Within PET-OMAD-S (machine-learned potential), the (100) surface of LaAgOS (P4/nmm) (4.0 Å film) is found to have a surface energy of 0.46 J/m2. Within RPBE, the (100) surface of SnSiO4 (P-421m) (9.1 Å film) (remark: doubtful: it includes the strain energy of another functional's geometry) is found to have a surface energy of 0.52 J/m2. The (001) surface of monoclinic NiP2 (C2/c) (9.7 Å film) was studied in SevenNet-l3i5 (machine-learned potential), where its surface energy equals 1.00 J/m2. Within PET-OMat-S (machine-learned potential), a (110) slab of tetragonal RuIr (P4/mmm) (11.4 Å film) is found to have a surface energy of 3.11 J/m2. A (11-20) slab of rhombohedral HgZnSeTe (R3m) (8.6 Å film) was studied in Stillinger-Weber (force field), where its surface energy equals 0.63 J/m2. Within LDA+U, a (11-20) slab of delafossite CuInO2 (R-3m) (10.1 Å film) (remark: doubtful: it includes the strain energy of another functional's geometry) is found to have a surface energy of 1.18 J/m2. Within EAM (force field), a (0001) slab of hexagonal ordered Zr0.25Ti0.75 (P6_3/mmc) (9.4 Å film) is found to have a surface energy of 1.37 J/m2. A (001) slab of monoclinic AuCu5 (P2/m) (12.8 Å film) was studied in EAM (force field), where its surface energy equals 1.31 J/m2. Within DFT-PBE, a (001) slab of orthorhombic PdSn4 (Ccce) (9.8 Å film) is found to have a surface energy of 0.63 J/m2. A (11-20) slab of trigonal Li5In4 (P-3m1) (7.1 Å film) was studied in DFT (r2SCAN) (remark: doubtful: it includes the strain energy of another functional's geometry), where its surface energy equals 0.67 J/m2. Within PBE+D3, the (11-20) surface of Ga3AsSb2 (P3m1) (8.5 Å film) (remark: doubtful: it includes the strain energy of another functional's geometry) is found to have a surface energy of 0.59 J/m2. A (11-20) slab of hexagonal HfLiGa (P-6m2) (6.6 Å film) was studied in DFT-PBEsol (remark: doubtful: it includes the strain energy of another functional's geometry), where its surface energy equals 1.61 J/m2. A (111) slab of cubic LaIn3 (Pm-3m) (8.3 Å film) was studied in PBE+D3(BJ) (remark: doubtful: it includes the strain energy of another functional's geometry), where its surface energy equals 0.99 J/m2. A (10-10) slab of rhombohedral KBiS2 (R-3m) (10.8 Å film) was studied in r2SCAN+SOC (remark: doubtful: it includes the strain energy of another functional's geometry), where its surface energy equals 0.55 J/m2. Within PET-MAD-S 1.6 (machine-learned potential), the (11-20) surface of Ag2F (P-3m1) (5.8 Å film) is found to have a surface energy of 0.78 J/m2. A (110) slab of cubic GaN (6.4 Å film) was studied in DFT-PBEsol (remark: doubtful: it includes the strain energy of another functional's geometry), where its surface energy equals 1.99 J/m2.